Formula & Symmetry & Case & Functional & Remark & Result \\
\hline
porous low-k organosilicate glass (SiCOH) with two methyl groups per three Si atoms (simulated as Si$_{27}$C$_{18}$O$_{45}$H$_{54}$) & - & reaction Si-O + H2O → Si-OH + H-O of one molecule with one Si-O bond, at one 1.61 Å bond picked for a low transition state, with the attacked Si bonded to 4 O, and the leaving O to 2 Si at an angle of 133° to the bond & transition-state theory on r2SCAN+rVV10 & not checked against measurements; the glass is a bond-switching model; no tunnelling or back reaction & log₁₀ A (pre-exponential factor A in s⁻¹, with zero-point correction, 900 °C) 10.9 \\
Ti single atom on a free-standing 1H-WS$_2$ monolayer with a single O-for-S substitution in the top S layer & - & - & RPBE on r2SCAN+rVV10 geometries & the same calculation in r2SCAN+rVV10 missed its lab check & E$_{bind}$ at the most favourable binding site, free-atom reference, positive when bound 2.30 eV; energy at the penetration transition state, referenced to the free atom 1.25 eV; energy of the most strongly bound site measured from the adatom state on the pristine sheet -0.76 eV; energy difference between the penetration transition state and an adatom on the pristine sheet, positive if the transition state is higher 2.79 eV \\
Ti2AlC & P63/mmc & Ru migration by the vacancy mechanism, on Al's site, paired with a vacancy of Al & r²SCAN & not checked against measurements; a lower path may be missing; activation energies built on it missed their lab check & migration energy in the (001) plane 0.87 eV; peak energy of the highest impurity–vacancy exchange step, measured from the most strongly bound impurity–vacancy pair 0.52 eV \\
α-cristobalite SiO2(101) with 2.4 OSiMe3 and 2.4 OH per nm² & - & band of the O-H stretch of OH bonded to Si (3 modes per cell), 1.6 nm² cell & rev-vdW-DF2 & such values missed their lab check in r2SCAN+rVV10; one of several forms of this termination & intensity-weighted mean harmonic frequency 3657 cm^-1 \\
one Ge solute atom at a substitutional site 3.4 Å under the FM Ni(100) surface & - & - & r2SCAN+rVV10 on rescaled rev-vdW-DF2 geometries & the same calculation in rev-vdW-DF2 missed its lab check on pure metals & Ge-on-Ni substitutional formation energy E$_{form}$ with chemical potentials from the elemental solids (Ni ferromagnetic) -0.77 eV; E$_{segr}$ from a like site at 5.2 Å depth to this site (negative if exothermic) 0.05 eV \\
Li + K system (two neutral atoms in free space) & - & lowest electronic state found, relative to the separate atoms & scalar-relativistic Hartree-Fock & not checked against measurements & interaction energy at a separation of 1.2 Å 13.91 eV; interaction energy at a separation of 1.3 Å 9.983 eV; interaction energy at a separation of 1.4 Å 7.328 eV; interaction energy at a separation of 1.5 Å 5.536 eV; interaction energy at a separation of 1.6 Å 4.308 eV; interaction energy at a separation of 1.8 Å 2.816 eV \\
NiSi & Pnma & P migration by the interstitial mechanism, at rest P takes a site of Ni and pushes that atom out, in the fastest direction, along [010] & RPBE + harmonic transition-state theory on rescaled r2SCAN geometries and vibrations & not checked against measurements; one saddle of the network is mostly a move of host atoms, with an assumed prefactor; most of the impurity would be trapped at vacancies, so a measured diffusivity would be lower; reaching this path from the most stable site may cost more & log10 of the diffusion coefficient in m²/s at 100 °C -26.5; log10 of the diffusion coefficient in m²/s at 400 °C -17.7; log10 of the diffusion coefficient in m²/s at 800 °C -13.5; activation energy for diffusion from the Arrhenius slope at 400 °C 1.49 eV; log₁₀[D₀/(m² s⁻¹)] at 400 °C -6.6 \\
β-Si$_3$N$_4$(0001) substrate with reactive-site densities of 6.0 NH$_2$/nm² and 6.0 NH/nm² & - & reaction N-InMe2* + NH3 → N-InMe(NH2)* + CH4 (co-reactant's ligand exchange; following N-H* + InMe3 → N-InMe2* + CH4; the grafted In is bonded to one N and two NH2 of the surface), 1.50 nm² cell & ωB97M-V//r2SCAN+rVV10 & r2SCAN+rVV10 missed its lab check on barriers & surface reaction barrier from the adsorbed reactant, E$_{act}$ 1.48 eV; apparent activation energy (TS relative to the separated reactants) 1.10 eV; activation energy of the reverse reaction starting from the adsorbed products 1.79 eV \\
the gas-phase reaction [In(NEtMe)3]2 → 2 In(NEtMe)3 & - & - & a collision-limit estimate on ωB97M(2)//PBE0-D3(BJ) & not checked against measurements & upper bound on log10(k∞/s⁻¹) at 200 °C 0.7; upper bound on log10(k∞/s⁻¹) at 300 °C 4.4; upper bound on log10(k∞/s⁻¹) at 400 °C 7.0 \\
FKNb$_4$O$_5$ & P4/mmm, No. 123 & r2SCAN structure & r²SCAN & - & average Fermi velocity 4.72 ×10⁵ m/s \\
sublimation 1/2 Ti2(C4H11N)4(NtBu)2Cl4(s) → TiC12Cl2H31N3(g) (C4H11N has SMILES CC(C)(C)N) & - & molecular crystal, space group P21/c, 2 formula units per primitive cell & r2SCAN-D4//rev-vdW-DF2 & the same calculation in rev-vdW-DF2 missed its lab check on differences between like compounds & magnitude of the static lattice energy (vibrations neglected) 163.8 kJ/mol; sublimation enthalpy at 298 K from the static energy with a −2RT correction 158.8 kJ/mol \\
gaseous Cu(NHMe) & - & name: (methylamido)copper & ωB97X-D3(BJ) & - & Cu–N separation 1.829 angstrom \\
PdSi & Pnma, No. 62 & Si_Pd–V_Pd defect complex & GGA-PBEsol & not checked against measurements & E$_b$ (isolated defects minus complex) for Pd vacancy and Si on Pd's site 0.19 eV \\
the reaction Ru(Cp)* + O* → Ru* + cyclo[CH(O)CHCHCHCH]* on Ru(10-15) & - & - & RPBE//rev-vdW-DF2 & this method puts whole depositions too far uphill & reaction energy with each species adsorbed separately 1.80 eV \\
O on N's site in a stack of monoclinic ZrO2(010) between TiN(001) electrodes with 5.5 more O per nm² & - & in the electrode's outer plane at interface 1, at a site bonded to 5 Ti, 9.2×10¹³ per cm² & HSE & one site in one model; not checked against measurements & E$_f$ at the electrode's E$_F$ (O$_2$ and N$_2$ molecule references) -2.40 eV \\
(0001) slab of AlN in the wurtzite structure between the SrO faces of shorted SrIrO$_3$(001) electrodes & - & 8 cation planes thick, cubic perovskite SrIrO3 strained to fit the film, abrupt single-domain model & RPBE on r2SCAN+rVV10 geometries & not checked against measurements; an electrode reconstructed; carriers spilled into the film in r2SCAN+rVV10, so barriers and fields reflect a pinned band edge, not the interface & E$_z$ in the film (+z along the out-of-plane polarization) -16.5 MV/cm \\